Q: What does vdW-DF2 give for H2O on the 0.5 ML threefold-O (2×1) precovered W(110) surface (coverage 0.88 per nm², intact)?
A: The minimum O-W distance between adsorbate O and surface W is 2.44 Å.